Simulation summary

formula, space group, functional, remark, enthalpy of mixing ΔH_mix from the Cmc21 end members Ga₂Te₅ and Al₂Te₅ [meV/atom]
AlGa₃Te₁₀, "Cm, #8", HSE06 hybrid DFT, doubtful: it includes the strain energy of another functional's geometry, 0.412